DFT results

gaseous V(NtBu)Cl3⁻, doublet, anion of: (tert-butylimido)trichlorovanadium | ωB97X-D3(BJ) | zero-point energy 3.551 eV
the aqueous oxidation of the Si-Si bond of SiF3-SiH2BH3⁻ (a cluster model of boron-doped silicon) by peracetic acid, 3 further explicit waters, etchant at 1 mol/L, multistep oxidation | ωB97M-V/C-PCM//B3LYP-D4 (remark: this method missed its lab check) | Gibbs energy of the reactant complex relative to the separated reactants (25 °C) 28.8 kJ/mol | Gibbs energy of the intermediate relative to the separated reactants (adduct, 25 °C) 64.3 kJ/mol | Gibbs energy of the second transition state relative to the separated reactants (Si-O forms, Si-Si breaks, O-O breaks and H transfer, 25 °C) 81.4 kJ/mol | Gibbs energy of the product complex relative to the separated reactants (25 °C) -498.1 kJ/mol
clean monoclinic ZrO₂(001) surface, surface Zr atom (bonded to 4 O, and to 2 O of the adsorbate; 0.8 Å below the adsorbate-free surface's top heavy atom) beside reacted acetylacetone (enol) (split into C5H7O2 (on Zr) and H (on O)), 0.93 nm⁻² coverage | r2SCAN ΔSCF on r2SCAN+rVV10 geometries (remark: its lab check passed, but had no case like this; the surface is metastable, as it has a lower form; its calibration, in a metal, may not carry over; other products may be lower; less sure for a transition metal in a compound) | core-level Zr 3d5/2 binding energy (from the vacuum level of the adsorbate-free surface, calibrated to one measured line) 187.20 eV
clean C54-TiSi₂(001) slab, surface Ti atom (bonded to 7 Si, and to 5 C of the adsorbate; 0.4 Å above the adsorbate-free surface's top heavy atom) beside reacted TiCp(NMe2)3 (split into C6H18N3Ti (on Si and Ti) and C5H5 (on Ti)), 0.64 nm⁻² coverage | r2SCAN ΔSCF on r2SCAN+rVV10 geometries (remark: its lab check passed, but had no case like this; the thin slab distorts; the surface is metastable, as it has a lower form; other products may be lower) | core-level Ti 2p3/2 binding-energy shift (relative to the substrate's own line) 0.88 eV | initial-state part of the Ti 2p3/2 shift (relative to the substrate's own line) 1.23 eV | final-state (screening) part of the Ti 2p3/2 shift (relative to the substrate's own line) -0.35 eV
bare, unpassivated (100) TiN, surface Ti atom (bonded to 5 N, and to Co and C of the adsorbate; 0.3 Å above the adsorbate-free surface's top heavy atom) beside the adsorbed product of the step CoCp(CO)2 → Co(C5H5)(CO)* + CO*, 0.86 nm⁻² coverage | r2SCAN ΔSCF on r2SCAN+rVV10 geometries (remark: its lab check passed, but had no case like this; its calibration, in a metal, may not carry over; the product may have lower forms) | core-level Ti 2p3/2 binding energy (from the Fermi level, calibrated to one measured line) 455.13 eV
diamond cubic Si [Fd-3m], Al on Si's site next to interstitial C, net spin 1 μB at charge 0 and 0 μB at charge -1, in a metastable form at charge -1 | DD-r2SCAN | transition level above valence band (0/-1) 0.91 eV | transition level below conduction band (0/-1) 0.24 eV
gas-phase dissociative ionization e⁻ + Ta(NMe2)5 → Ta(NMe2)4 + NMe2⁺ (rearranged) + 2 e⁻ | ωB97M-V//ωB97X-D3(BJ) (remark: not checked against measurements) | thermochemical threshold energy at 0 K 8.59 eV
amorphous ternary oxide containing indium and gallium in a mole ratio of 1 to 5, O atom (bonded to 1 In and 2 Ga; 2.80 Å from the defect) at an O vacancy holding one H (charge +1; as H on metal; the missing O was bonded to 1 In and 2 Ga; nearest metals Ga at 1.7 Å, In at 2.2 Å, Ga at 2.8 Å, Ga at 3.0 Å and Ga at 3.3 Å) | HSE06 on r2SCAN geometries (remark: such values missed their lab check; a learned potential made the glass; includes a lasting rearrangement of the glass) | quadrupole coupling C_Q of ¹⁷O 2.69 MHz
cubic indium oxide, point defect Ir_In, charge +2, spin 1, on the In site with 6 O at a mean 2.18 Å, about Ci symmetry, nucleus: In with 6 O at 2.10 to 2.41 Å, 3.39 Å from the atom with the most spin, mean of 2 alike | r2SCAN on HSE06 geometries (remark: the isotropic part lacks core polarization) | isotropic ¹¹⁵In hyperfine coupling a 49.3 MHz | axial ¹¹⁵In hyperfine coupling b (A∥ = a + 2b) 4.07 MHz
MoS2 [P63/mmc], 2H polytype, in shear on (0001) along [2-1-10], other stresses relaxed | optB88-vdW (remark: not checked against measurements) | engineering shear strain at the peak stress 7.0 %
hydroxylated anatase TiO₂(001) slab with 4.7 terminally bound OH per nm² of surface, B atom (bonded to 3 F, and to O of the surface) of intact adsorbed BF3, 0.78 nm⁻² coverage | r2SCAN ΔSCF on r2SCAN+rVV10 geometries (remark: not checked against measurements; the real surface's full reconstruction is left out) | core-level B 1s binding-energy shift (relative to B bonded to 3 F in gaseous BF3) -3.67 eV | initial-state part of the B 1s shift (relative to B bonded to 3 F in gaseous BF3) -1.27 eV | final-state (screening) part of the B 1s shift (relative to B bonded to 3 F in gaseous BF3) -2.40 eV
reaction Hf(CH3O)(MeCp)2(CH3)* → Hf(MeCp)2(CH3)* + CH3O* on Si-terminated HfSi(210) (axes b < c < a) | rev-vdW-DF2 (remark: this method missed its lab check; DFT didn't follow the whole path) | activation barrier from the adsorbed reactant 0.37 eV | energy of the transition state relative to the gas-phase reactant -1.54 eV